[HSE06 ΔSCF on r2SCAN+rVV10 geometries] bare GaAs(110) surface, N atom (in FN; bonded to F, and to As and Ga of the surface) of reacted NF3 (split into FN (on As and Ga) and 2 × F (on Ga)), adsorbate coverage of 0.74 per nm² (remark: its lab check passed, but had no case like this; other products may be lower; less sure, as electrons probably drifted into a level that the hole pulls down): N 1s core-level binding energy (CLBE, from the surface's pre-adsorption vacuum level, aligned to one measured peak) = 404.21 eV
[HSE06 on r2SCAN geometries] amorphous ternary oxide containing indium and zinc in a mole ratio of 1 to 3, Zn atom (bonded to 5 O; 3.68 Å from the defect) at an O vacancy with one H 2.4 Å away (charge -1; as H on metal; the missing O was bonded to 1 In and 3 Zn; the metals nearest to the vacant site are In at 1.7 Å, Zn at 1.8 Å, Zn at 2.0 Å, Zn at 2.3 Å and In at 3.3 Å) (remark: such values missed their lab check; a learned potential made the glass; it may ionize in a larger cell; metals trap two of the electrons, and in HSE06 such forms are almost never as stable as charge +1): ⁶⁷Zn quadrupolar coupling constant C_Q = 11.7 MHz
[DFT (PBEsol)] bare tungsten (110) substrate, band of the antisymmetric C-H stretch of CH3 bonded to Si (2 modes per cell) at the reacting site after the step SiMe3(NMe2) → SiMe3* + NMe2*, supercell cross-section 1.1 nm² (remark: the product may have lower forms): mean length of the bonds involved in the stretch = 1.103 Å
[r2SCAN molecular dynamics] Si(111):H (1 H per top Si) + 3.5 HF/nm², recoil ejection of F from the surface, kick along the outward normal to the F atom, which has 1 F-Si bond to the surface and lies 0.28 Å below the highest atom, 1.15 nm² cell at 0 K, one trajectory after a recoil of 4.66 eV, the departing fragment being the kicked atoms with any ligands that hung on them, less any that have broken away (remark: may be off, as the trajectory didn't conserve energy well): normal kinetic energy of the departing fragment at 435.51 fs = 0.09 eV
[ωB97M-V/C-PCM//B3LYP-D4] the aqueous oxidation of the Si-Si bond of Si(OH)F-Si on an edge of a ten-atom cage cut from silicon and capped with H, as on a (100) face (a cluster model of silicon) by ClO⁻, 3 further explicit waters, etchant at 1 mol/L, multistep oxidation (remark: this method missed its lab check): ΔG of the reactant complex vs. separated reactants (25 °C) = 8.9 kJ mol⁻¹, ΔGIM relative to the sum of the isolated reactants (adduct intermediate, T = 25 °C) = -2.4 kJ mol⁻¹, Gibbs energy of the second transition state relative to the separated reactants (Si-O forms, Si-Si breaks and O-Cl breaks, 25 °C) = 13.4 kJ/mol, Gibbs free energy change from the separated reactants to the product complex at 25 °C = -491.4 kJ mol⁻¹
[DFT (r2SCAN)] amorphous ternary oxide containing indium and zinc in a mole ratio of 1 to 5, O atom (bonded to 2 In and 3 Zn; 3.66 Å from the defect) at interstitial H (charge -1; as a hydroxyl; nearest metals Zn at 2.5 Å, Zn at 2.5 Å, Zn at 2.6 Å, Zn at 2.7 Å and In at 2.9 Å) (remark: such values missed their lab check; a learned potential made the glass; it may ionize in a larger cell; metals trap two of the electrons, and in HSE06 such forms are almost never as stable as charge +1; includes a lasting rearrangement of the glass): nuclear quadrupole coupling constant C_Q of ¹⁷O = -0.93 MHz, η (EFG) = 0.68
[hybrid DFT (HSE06)] α-gallium mononitride, complex of In on the Ga site and Mn on the Ga site, charge +2, spin 1, about C1 symmetry, nucleus: Ga with 4 N at 1.92 to 2.04 Å, 3.19 Å from the atom with the most spin (remark: the isotropic part lacks core polarization): Fermi contact term for ⁶⁹Ga = 27.4 MHz, ⁶⁹Ga anisotropic hyperfine parameter b (A∥ = a + 2b) = 1.71 MHz
[HSE06 on r2SCAN geometries] amorphous ternary oxide containing gallium and zinc in a mole ratio of 5 to 1, Ga atom (neighbours O at 1.78, 1.79 and 1.83 Å; H at 1.70 Å; nearest metal Ga at 2.90 Å; 1.7 Å from the defect) at an O vacancy holding one H (charge +1; as H on metal; the missing O was bonded to 2 Ga and 1 Zn; nearest metals Ga at 2.0 Å, Ga at 2.0 Å, Zn at 2.6 Å, Ga at 3.1 Å and Ga at 3.3 Å) (remark: such values missed their lab check; a learned potential made the glass): ⁷¹Ga quadrupole coupling constant (C_Q) = 24.8 MHz, η (EFG) = 0.20
[rev-vdW-DF2] monolayer H-WTe2 on a polar CuInP2S6 monolayer, √3×√3 on 1×1 cells, rotated by 30°, the polar layer strained to fit, the polar layer's dipole towards H-WTe2, which lies on its side with the Cu (remark: not checked against measurements; sensitive to the choice of valence shells): binding energy between the layers = 21.35 meV Å⁻², distance from the top atomic plane of the lower layer to the bottom atomic plane of the upper layer = 3.290 Å
[r2SCAN ΔSCF on r2SCAN+rVV10 geometries] non-crystalline InGaZnO4 carrying 6.9 OH per nm² of surface, C atom (in C6H17HfN2O; bonded to 3 H and N; C-N 1.47 Å) of the adsorbed product of the step O-Hf(NEtMe)3* + H2O → O-Hf(NEtMe)2(OH)* + HNEtMe (earlier: Hf(NEtMe)4 binds at O-H and loses NEtMe as HNEtMe), adsorbate coverage of 0.86 per nm² (remark: its lab check passed, but had no case like this; one small patch, and a learned potential made the glass; the surface is metastable, as it has a lower form; the product may have lower forms): C 1s core-level binding energy (CLBE, from the surface's pre-adsorption vacuum level, aligned to one measured peak) = 289.99 eV
[DFT (r2SCAN)] cubic CuZn [Pm-3m], tensile axis ∥ [111], all other σij = 0 (remark: not checked against measurements; approximate; only a few wavevectors were tested): true stress at the onset of the first instability (elastic) = 7.02 GPa, engineering strain at which the crystal first becomes unstable in tension = 3.5 %
[PW6B95-D3(BJ)//ωB97X-D3(BJ)] product-side complex in the gas-phase protolytic ligand exchange Al(CH3)2Cl + H2O2 → Al(CH3)(OOH)Cl + CH4, multiplicity = 1 (remark: not checked against measurements): ΔH_298 with respect to the isolated reactants = -159.9 kJ mol⁻¹
[HSE06 on r2SCAN geometries] amorphous InGaZnO_x (In/Ga/Zn molar ratio 1/3/2), O atom (neighbours Ga at 1.87 Å (which has 4 O), In at 2.14 Å (4 O), In at 2.15 Å (5 O); 3.89 Å from the defect) at interstitial H (charge -1; as H on metal; nearest metals In at 1.8 Å, In at 2.3 Å, Ga at 2.4 Å, Ga at 2.7 Å and Ga at 3.1 Å) (remark: such values missed their lab check; a learned potential made the glass; usually not the lowest form at this charge; includes a lasting rearrangement of the glass): nuclear quadrupole coupling constant C_Q of ¹⁷O = 5.48 MHz, η (EFG) = 0.26
[ωB97M-V/SMD//B3LYP-D4] the aqueous cleavage of the Ge-Sn bond of GeH2(OH)-SnH3 (a cluster model of GeSn) by F⁻, 3 further explicit waters, etchant at 1 mol/L, direct path with no adduct (remark: this method missed its lab check): electronic energy of the first transition state relative to the separated reactants (Ge-F forms, Ge-O forms and Ge-Sn breaks) = 50.2 kJ/mol, ΔE(TS2, H transfer) relative to separated reactants = 65.7 kJ mol⁻¹
[optB88-vdW//rev-vdW-DF2] NiCp2 adsorbed on Al-terminated Ni2Al3(10-11) (remark: the same calculation in rev-vdW-DF2 missed its lab check on binding energies): adsorption free energy in the harmonic approximation at 200 °C and 10 Pa = -0.55 eV, adsorption free energy in the harmonic approximation at 300 °C and 10 Pa = -0.26 eV, adsorption free energy in the harmonic approximation at 400 °C and 10 Pa = 0.02 eV
[harmonic transition-state theory on rev-vdW-DF2] splitting of CH2CH(CH2)NC(CH2)NC(CH2)CH2* into CH2C(CH2)NC(CH2)N* and CH2CHCH2* on the (010) face of NiSi terminated by nickel and silicon (b the shortest axis, c the longest) (remark: this method missed its lab check on barriers): log10(k1/s⁻¹), forward step, T = 200 °C = 3.9, log10(k1/s⁻¹), forward step, T = 300 °C = 5.7, log10(k1/s⁻¹), forward step, T = 400 °C = 6.9
[HSE06 on r2SCAN geometries] amorphous InGaZnO_x (In/Ga/Zn molar ratio 2/1/2), Zn atom (bonded to 4 O; 3.58 Å from the defect) at an O vacancy (charge 0; the missing O was bonded to 2 In and 1 Ga; nearest metals In at 1.5 Å, In at 2.0 Å, Ga at 2.1 Å, Ga at 3.2 Å and Zn at 3.4 Å) (remark: such values missed their lab check; a learned potential made the glass): ⁶⁷Zn quadrupolar coupling constant C_Q = -22.2 MHz
[LAK on r2SCAN geometries] amorphous InGaZnO_x (In/Ga/Zn molar ratio 3/2/1), O atom (bonded to 2 In and 1 Ga; 2.77 Å from the defect) at interstitial H (charge -1; as a hydroxyl; nearest metals Ga at 2.4 Å, In at 2.8 Å, In at 3.0 Å, In at 3.2 Å and Ga at 3.2 Å) (remark: such values missed their lab check; a learned potential made the glass; it may ionize in a larger cell; metals trap two of the electrons, and in HSE06 such forms are almost never as stable as charge +1; includes a lasting rearrangement of the glass): nuclear quadrupole coupling constant C_Q of ¹⁷O = 5.11 MHz
[rev-vdW-DF2//r2SCAN+rVV10] clean, OH-free siloxane surface of α-quartz SiO2(0001), reaction N2H4 → NHNH2* + H* (dissociative adsorption), slab area 1.44 nm² per cell (remark: r2SCAN+rVV10 missed its lab check on barriers; another bond may react more easily; may be largely strain; the saddle covers only part of the step; the saddle may be that of another motion): energy barrier relative to the adsorbed reactants = 2.43 eV, ΔE‡ relative to separated reactants = 2.06 eV
[r2SCAN+rVV10//rev-vdW-DF2] CH3NH* → CH2NH* + H*, Al/Cu-terminated θ-CuAl2(101) (remark: the same calculation in rev-vdW-DF2 missed its lab check): forward barrier Ea,fwd, referenced to the adsorbed reactant = 1.55 eV
[LAK on r2SCAN geometries] amorphous InGaZnO_x (In/Ga/Zn molar ratio 1/2/1), O atom (bonded to 1 In, 2 Ga and 1 Zn; 3.03 Å from the defect) at interstitial H (charge +1; as a hydroxyl; nearest metals Zn at 2.4 Å, Ga at 2.4 Å, In at 2.6 Å, In at 2.6 Å and In at 2.7 Å) (remark: such values missed their lab check; a learned potential made the glass): nuclear quadrupole coupling constant C_Q of ¹⁷O = -2.54 MHz
[LAK on r2SCAN geometries] amorphous In-Zn oxide (In:Zn = 5:1), In atom (neighbours O at 2.14, 2.19, 2.23, 2.27 and 2.50 Å; H at 1.79 Å; nearest metal In at 3.30 Å; 1.79 Å from the defect) at interstitial H (charge -1; as H on metal; nearest metals In at 1.8 Å, In at 2.2 Å, In at 2.8 Å, In at 3.0 Å and In at 3.3 Å) (remark: such values missed their lab check, which had only other elements; a learned potential made the glass; the structure isn't a minimum in HSE06; usually not the lowest form at this charge): ¹¹⁵In quadrupolar coupling constant C_Q = -343 MHz, η (EFG) = 0.08
[transition-state theory with Eckart tunneling on PW6B95-D3(BJ)//ωB97X-D3(BJ)] reaction of TaBr4F with HF to form TaBr3F2 and HBr in the gas phase (remark: the same calculation in ωB97M-V missed its lab check on rates): log10 of the high-pressure-limit rate constant (cm³ molecule⁻¹ s⁻¹) at 100 °C = -13.3, log10 of the high-pressure-limit rate constant (cm³ molecule⁻¹ s⁻¹) at 200 °C = -13.2, log10 of the high-pressure-limit rate constant (cm³ molecule⁻¹ s⁻¹) at 300 °C = -13.1, log10 of the high-pressure-limit rate constant (cm³ molecule⁻¹ s⁻¹) at 400 °C = -13.0
[ωB97X-D3(BJ)] gaseous NiMe2(tmeda)⁺, doublet, cation of: dimethyl(tetramethylethylenediamine)nickel: largest C–Ni–N bond angle = 165 deg, N-Ni-N bond angle = 87 deg